DFT results

We ran DFT-r2SCAN on Ag6CuF8 (C2/m) and found that its conduction-band effective mass along b is 0.42 mₑ, its m_e* (12° from [100]) is 0.44 mₑ and its effective mass of electrons at an angle of 12° to the normal of the ab plane is 0.60 mₑ.

When trigonal BiFeSbO6 (No. 147) is calculated with DFT-HSE06, the calculated VBM–CBM gap is 1.10 eV.